DFT results

r2SCAN+rVV10 run on lanthanum borate in Pnma, (011) surface plane finished: surface energy per unit area = 1.14 J/m²
r2SCAN meta-GGA run on WBe12 in I4/mmm, (310) surface plane finished: surface energy per unit area = 2.54 J/m²
r2SCAN+rVV10 run on ZrRuSb in F-43m, (110) surface plane finished: surface energy per unit area = 1.68 J/m²
r2SCAN meta-GGA run on PaON in P4/nmm, (100) surface (remark: perhaps lowered by a distortion) finished: surface energy per unit area = 1.08 J/m²
r2SCAN meta-GGA run on Pt7Si3 in Im-3m, (211) surface plane (remark: perhaps lowered by a distortion) finished: surface energy per unit area = 0.87 J/m²
r2SCAN+rVV10 run on HfGeTe in P4/nmm, (001) surface finished: surface energy per unit area = 0.29 J/m²
r2SCAN+rVV10 run on LiTh2Te3 in P-3m1, (0001) surface plane finished: surface energy per unit area = 0.32 J/m²
r2SCAN meta-GGA run on CsNaPd4As4 in C2/m, (001) surface, another cut finished: surface energy per unit area = 0.40 J/m²
r2SCAN+rVV10 run on ThCoSi in I41md, (110) surface finished: surface energy per unit area = 1.73 J/m²
r2SCAN+D4 run on boron oxyfluoride in Iba2, (010) surface plane finished: surface energy per unit area = 0.08 J/m²
r2SCAN meta-GGA run on YRh3B2 in P6/mmm, (11-21) surface plane finished: surface energy per unit area = 1.92 J/m²
r2SCAN meta-GGA run on NdAg2Si2 in I4/mmm, (110) surface plane finished: surface energy per unit area = 1.31 J/m²
DFT (PBE) run on RhPb2 in I4/mcm, (101) surface plane finished: surface energy per unit area = 0.53 J/m²
r2SCAN meta-GGA run on Pt3P2 in R-3m, (21-31) surface finished: surface energy per unit area = 0.72 J/m²
DFT (PBE) run on Cs7Li2Si2O8 in P-1, (1-10) surface plane finished: surface energy per unit area = 0.08 J/m²
r2SCAN+rVV10 run on LaNiSi in Cmce, (111) surface plane, no spin finished: surface energy per unit area = 1.43 J/m²
DFT (PBE) run on Sr2NbMo3P4 in P42/mcm, (001) surface finished: surface energy per unit area = 0.61 J/m²
r2SCAN meta-GGA run on molybdenum diphosphide in Cmc2_1, (010) surface plane finished: surface energy per unit area = 1.38 J/m²
r2SCAN meta-GGA run on Li2Sr3Rh7 in R-3m, (0001) surface finished: surface energy per unit area = 0.99 J/m²
r2SCAN meta-GGA run on CsPd2Ag in R-3m, (0001) surface plane finished: surface energy per unit area = 0.39 J/m²
r2SCAN meta-GGA run on AcSi2P2N7 in Pmn21, (100) surface finished: surface energy per unit area = 1.94 J/m²
r2SCAN meta-GGA run on RbLa2H2S2 in P-3m1, (0001) surface finished: surface energy per unit area = 0.50 J/m²
r2SCAN meta-GGA run on NaPa4 in P4/nmm, (001) surface plane finished: surface energy per unit area = 0.20 J/m²
r2SCAN meta-GGA run on BaTh2As3 in P-3m1, (01-13) surface plane finished: surface energy per unit area = 0.82 J/m²